Computed values

PdZnAl4 in I422, no. 97 by GGA-PBE (remark: without LO-TO splitting) → highest phonon wavenumber at q = 0 (without LO–TO splitting) 323 cm⁻¹